Simulation summary

[r2SCAN on r2SCAN+rVV10 geometries] vacuum-separated ZrO2 (010) slab containing 6 cation planes and constructed from the non-centrosymmetric orthorhombic structure (space group Pca2_1), polar axis c, 1×2 cell, bare (remark: not checked against measurements): surface energy (mean of both faces) = 1.82 J/m2, energy relative to the bulk monoclinic (P21/c) phase = 559.0 meV per cation, energy of the crystal that it was cut from relative to the bulk monoclinic (P21/c) phase = 50.0 meV per cation, magnitude of the difference between its faces' vacuum levels = 0.72 eV
[LDA on r2SCAN+rVV10 geometries] free-standing (101)-oriented anatase TiO2 film (I41/amd, 4 cation layers thick), 2×1 cell, with 2 HCl taken up on each face per 39 Å² cell (remark: not checked against measurements): surface energy (mean of both faces, relative to the crystal and free HCl at 0 K) = -0.36 J/m2, energy change from the bare film (per HCl taken up, negative if favorable) = -1.377 eV
[r2SCAN on r2SCAN+rVV10 geometries] freestanding HfO2 membrane with (-101) faces and 8 cation layers, derived from the monoclinic P21/c polymorph, with 5 H2O taken up on each face per 35 Å² cell (remark: the same calculation in r2SCAN+rVV10 missed its lab check): surface energy (mean of both faces, relative to the crystal and free H2O at 0 K) = -0.85 J/m2, energy change from the bare film (per H2O taken up, negative if favorable) = -1.067 eV
[r2SCAN+rVV10] vacuum-separated Hf0.5Zr0.5O2 (100) slab containing 8 cation planes and constructed from the non-centrosymmetric orthorhombic structure (space group Pca2_1), polar axis c, Hf and Zr in alternate planes, with 2 H2O taken up on each face per 26 Å² cell (remark: this method missed its lab check): surface energy (mean of both faces, relative to the crystal and free H2O at 0 K) = -0.07 J/m2, energy change from the bare film (per H2O taken up, negative if favorable) = -1.552 eV
[rev-vdW-DF2] Rh-Al compound RhAl in Pm-3m, (111) face, outer planes as cut: Al/Rh/Al/Rh at depths of 0.0/0.9/1.7/2.6 Å (remark: not checked against measurements): surface energy (at mid-range chemical potentials) = 2.21 J/m2, surface energy (Al-poor limit) = 2.69 J/m2, surface energy (Al-rich limit) = 1.73 J/m2